{"compound": "MnNiSe2", "space_group": "P-4m2", "method": "SCAN+rVV10", "remark": "doubtful: it relaxed to a cell whose proportions differ from the given one's by over 8%", "total magnetic moment per atom [μB per atom]": 0.75}
{"compound": "CoPt2Cu", "space_group": "Pmmm", "method": "rev-vdW-DF2+SOC", "total magnetic moment per atom [μB per atom]": 0.62}
{"compound": "NiCo2Pd", "space_group": "P4mm", "method": "AM05", "total magnetic moment per atom [μB per atom]": 1.09}
{"compound": "MnBi2O6", "space_group": "P-31m", "method": "r²SCAN+SOC", "remark": "not the ground state", "total magnetic moment per atom [μB per atom]": 0.32}
{"compound": "Mn2Fe2HfZrSi4", "space_group": "C222", "method": "WC", "total magnetic moment per atom [μB per atom]": 0.78}
{"compound": "ScMnAsO", "space_group": "P4/nmm", "system": "+0.5% biaxial strain in the (001) plane", "method": "HSE06", "total magnetic moment per atom [μB per atom]": 1.18}
{"compound": "RhNiCu2", "space_group": "Fm-3m", "system": "cell parameters taken from RhNiZn2", "method": "LDA (VWN)", "total magnetic moment per atom [μB per atom]": 0.30}
{"compound": "K3MgCoBiO6", "space_group": "C2", "method": "LDA", "total magnetic moment per atom [μB per atom]": 0.25}
{"compound": "cubic Laves phase NdIr2", "method": "r2SCAN", "total magnetic moment per atom [μB per atom]": 1.01, "experiment": "saturation moment per atom = 0.49 μB (cubic Laves)"}
{"compound": "Fr2MnI4Cl2", "space_group": "I4/mmm", "method": "LAK", "total magnetic moment per atom [μB per atom]": 0.34}
{"compound": "Mn2InGa2", "space_group": "Cmmm", "method": "PBEsol+SOC", "remark": "not the ground state", "total magnetic moment per atom [μB per atom]": 1.11}
{"compound": "Mn2PtNi9", "space_group": "P-3m1", "method": "LDA (VWN)", "total magnetic moment per atom [μB per atom]": 0.96}